Ce4RhBr5 [C2/m] by r²SCAN+U => unscreened plasma frequency 1.51 eV, v_F,rms 3.20 ×10⁵ m/s, electrical resistivity times electron MFP 78.1 ×10⁻¹⁶ Ω m², smallest principal plasma frequency 0.77 eV, Drude plasma energy (maximum over directions) 2.30 eV, product of resistivity and electron mean free path along the most favourable axis 39.2 ×10⁻¹⁶ Ω m²
La2Ga2Ge [C2/m] by r2SCAN => unscreened plasma frequency 2.54 eV, v_F,rms 3.34 ×10⁵ m/s, electrical resistivity times electron MFP 27.3 ×10⁻¹⁶ Ω m², smallest principal plasma frequency 2.39 eV, Drude plasma energy (maximum over directions) 2.73 eV, product of resistivity and electron mean free path along the most favourable axis 23.5 ×10⁻¹⁶ Ω m²
Cr-Fe-Co compound CrFe2Co [P4/mmm] by r2SCAN => unscreened plasma frequency 4.43 eV, v_F,rms 3.77 ×10⁵ m/s, electrical resistivity times electron MFP 10.6 ×10⁻¹⁶ Ω m², smallest principal plasma frequency 3.59 eV, Drude plasma energy (maximum over directions) 4.80 eV, product of resistivity and electron mean free path along the most favourable axis 8.45 ×10⁻¹⁶ Ω m²
Ru2Al9 [P21/c] by r2SCAN => unscreened plasma frequency 3.32 eV, v_F,rms 4.23 ×10⁵ m/s, electrical resistivity times electron MFP 20.2 ×10⁻¹⁶ Ω m², smallest principal plasma frequency 2.58 eV, Drude plasma energy (maximum over directions) 3.96 eV, product of resistivity and electron mean free path along the most favourable axis 15.1 ×10⁻¹⁶ Ω m²